- AgCdIn$_2$Mg$_{12}$ [I4/mmm, no. 139]: DFT-r2SCAN (remark: doubtful: it includes the strain energy of another functional's geometry) Mg$_6$AgIn–Mg$_6$CdIn mixing energy (P4/mmm endmembers as reference) 1.559 meV per atom